Ag segregant at the O-terminated Ir(111)/SiO2(0001) coincidence interface (SiO2 as α-quartz), 1 solute per 0.83 nm², 13:4 surface unit cell match, twist angle 13.9°, SiO2 strain -0.4% and -0.4% by r2SCAN (remark: not checked against measurements; an idealized interface, with no sites tried inside the SiO2; the partner has distorted) -> ΔE_seg for the most stable segregation site, bulk Ir substitutional reference (negative = attractive) -1.73 eV
Ge at the fcc Ir Σ5 (310)[001] symmetric tilt GB, solute on the Ir site 2.3 Å away from the interface plane, boundary area of 0.94 nm² per solute atom by r2SCAN (remark: this method missed its lab check) -> ΔE_seg (bulk Ir substitutional reference, negative = exothermic segregation) -0.35 eV